Calculated properties

[DFT-r2SCAN] PtGdAs (P-6m2, No. 187): bulk modulus = 118 GPa
[r2SCAN+U] CsFeSi2O6 (P1): calculated least direct gap = 3.16 eV
[DFT-r2SCAN] NaBa2Ag6 (P6/mmm): magnetic moment = 0.00 μB per atom
[DFT-PBE] V4SiB4 (Immm, No. 71): volume = 9.4 Å³ per atom
[DFT-HSE06] BaPtCl6 (P63/m): calculated band gap = 2.97 eV
[r2SCAN+rVV10] In(OH)2F·H2O (P2_1, No. 4): magnetic moment = 0.00 μB per atom
[DFT-HSE06] CsBiScF7 (Cmcm): calculated band gap = 6.56 eV
[DFT-r2SCAN] ULaOF5 (P-6m2, No. 187): volume = 12.9 Å³ per atom
[r2SCAN+D4] SiPH6I (Cm, No. 8): formation energy = -0.07 eV per atom
[r2SCAN+rVV10] Tl2AgAsS4 (I-42m), gap: HSE06, wavelength: 589, thickness: 500: calculated Kane energy of the transition across the least direct gap = 0.00 eV
[r2SCAN+rVV10] ReCrGaO6 (P4_2nm, No. 102): volume = 10.2 Å³ per atom
[DFT-r2SCAN] Si3As4S12 (P23, No. 195): formation energy = 0.09 eV per atom
[DFT-r2SCAN] TiBeGe (Pnma): bulk modulus = 135 GPa
[DFT-r2SCAN] Pd5O2F6 (P-42m): volume = 13.7 Å³ per atom
[r2SCAN+rVV10] CdAg2BaSb2 (R-3m, No. 166): formation energy = -0.51 eV per atom
[r2SCAN+rVV10] MnLiSb (P4_222, No. 93): largest altermagnetic splitting = 0.29 eV, mean altermagnetic splitting = 0.034 eV, lead of the best altermagnetic order over the best other = 12.4 meV per magnetic atom